Within r²SCAN+D4, BaCu₂O₂ (I4₁/amd) is found to have a calculated largest energy gap near the Fermi level of 1.655 eV and a calculated energy gap between occupied and unoccupied states of 1.655 eV.